Computed values

Ge/Pt(100) (single adatom) by RPBE (remark: the same calculation in r2SCAN+rVV10 missed its lab check on barriers) => E_d (hopping, easiest direction) 0.884 eV
a single Sn adatom on Ti(0001) by RPBE (remark: the same calculation in r2SCAN+rVV10 missed its lab check on barriers) => E_d (hopping, easiest direction) 0.032 eV
individual platinum atom adsorbed on the (111) surface of aluminum under an equibiaxial compressive strain of 3% by RPBE (remark: not checked against measurements) => E_d (hopping, easiest direction) 0.111 eV, activation barrier for atomic exchange between the adatom and the surface layer 0.445 eV
N/Zr(0001) (single adatom) by DFT (PBEsol) (remark: the same calculation in r2SCAN+rVV10 missed its lab check on barriers; the adatom is metastable, as it's lower once it enters or rearranges the surface) => E_d (hopping, easiest direction) 0.761 eV
single Ge atom adsorbed on clean GaN(10-10) by r2SCAN+rVV10 (remark: this method missed its lab check on barriers; a lower site may have been missed; the adatom is metastable, as it's lower once it enters or rearranges the surface; assumes that the spin changes freely along the path) => E_d (hopping, easiest direction) 0.468 eV
Ge adatom on θ-TaN(0001) with 1 ML NH at the next N sites by r2SCAN+rVV10 (remark: this method missed its lab check on barriers; the program warned about an electronic state; the slab's magnetism may be an artefact; an idealized termination) => E_d (hopping, easiest direction) 0.536 eV
a single Pb adatom on W(110) by DFT (PBEsol) (remark: the same calculation in r2SCAN+rVV10 missed its lab check on barriers) => E_d (hopping, easiest direction) 0.327 eV
single N adatom supported on a WS2 monolayer sheet by DFT (PBEsol) (remark: the same calculation in r2SCAN+rVV10 missed its lab check on barriers; the adatom is metastable, as it's lower once it enters or rearranges the surface; it may sink or react before it hops; the saddle lies beneath the surface) => E_d (hopping, easiest direction) 1.404 eV
single Re_ad on Si(111) with all top-layer Si atoms singly F-terminated by r2SCAN+rVV10 (remark: this method missed its lab check on barriers; the adatom is metastable, as it's lower once it enters or rearranges the surface; it may sink or react before it hops; an idealized termination) => E_d (hopping, easiest direction) 2.013 eV
Ta/Ni(100) (single adatom) by RPBE (remark: the same calculation in r2SCAN+rVV10 missed its lab check on barriers) => E_d (hopping, easiest direction) 1.072 eV, activation barrier for atomic exchange between the adatom and the surface layer 0.869 eV
single Sn adatom on the uncovered wurtzite ZnO(10-10) surface by r2SCAN+rVV10 (remark: this method missed its lab check on barriers; the adatom is metastable, as it's lower once it enters or rearranges the surface; assumes that the spin changes freely along the path) => E_d (hopping, easiest direction) 0.244 eV, E_a for hopping along the second-fastest diffusion direction 1.371 eV
individual cobalt atom adsorbed on the (0001) surface of ruthenium under an equibiaxial compressive strain of 1.5% by r2SCAN+rVV10 (remark: not checked against measurements) => E_d (hopping, easiest direction) 0.165 eV
single Co adatom on the Cu(100) surface alloy with 25 at.% Ir in the outermost layer by RPBE (remark: not checked against measurements; the adatom is partly embedded, or the surface buckles under it; the added element's arrangement is assumed) => E_d (hopping, easiest direction) 0.478 eV
a single O adatom on bare WC(0001), ending in W by rev-vdW-DF2 (remark: the same calculation in r2SCAN+rVV10 missed its lab check on barriers) => E_d (hopping, easiest direction) 1.014 eV
a single Co adatom on Au(111) under 3% of biaxial compression by r2SCAN+rVV10 (remark: not checked against measurements) => E_d (hopping, easiest direction) 0.037 eV
isolated Ag atom adsorbed on the basal plane of single-layer 1T-SnS2 by DFT (PBEsol) (remark: the same calculation in r2SCAN+rVV10 missed its lab check on barriers) => E_d (hopping, easiest direction) 0.329 eV
single Ga atom adsorbed on clean MgO(100) by rev-vdW-DF2 (remark: the same calculation in r2SCAN+rVV10 missed its lab check on barriers) => E_d (hopping, easiest direction) 0.067 eV
a single Ti adatom on bare InAs(110) by DFT (PBEsol) (remark: the same calculation in r2SCAN+rVV10 missed its lab check on barriers; the adatom is metastable, as it's lower once it enters or rearranges the surface; it may sink or react before it hops; it lies within the top layers, so is no ordinary adatom; functionals disagree on its spin) => E_d (hopping, easiest direction) 1.850 eV
single Nb atom adsorbed on clean TaC(100) by RPBE (remark: the same calculation in r2SCAN+rVV10 missed its lab check on barriers) => E_d (hopping, easiest direction) 0.214 eV
single Cu adatom on the Ta(110) surface alloy with 25 at.% Mn in the outermost layer by DFT (PBEsol) (remark: not checked against measurements; a lower route may have been missed; the clean slab's structure differs between functionals; the added element's arrangement is assumed) => E_d (hopping, easiest direction) 0.661 eV
Ag/Rh(111) (single adatom) by RPBE (remark: the same calculation in r2SCAN+rVV10 missed its lab check on barriers) => E_d (hopping, easiest direction) 0.068 eV
a single Ni adatom on monolayer MoTe2 by DFT (PBEsol) (remark: the same calculation in r2SCAN+rVV10 missed its lab check on barriers; the adatom is metastable, as it's lower once it enters or rearranges the surface; it may sink or react before it hops) => E_d (hopping, easiest direction) 1.040 eV
a single Sb adatom on graphene by rev-vdW-DF2 (remark: the same calculation in r2SCAN+rVV10 missed its lab check on barriers; a barrier under about 0.01 eV isn't resolved; the search for paths was incomplete) => E_d (hopping, easiest direction) 0.001 eV
single Mo adatom on monolayer h-BN under 1.5% of biaxial tension by rev-vdW-DF2 (remark: the same calculation in r2SCAN+rVV10 missed its lab check on barriers; a barrier under about 0.01 eV isn't resolved) => E_d (hopping, easiest direction) 0.003 eV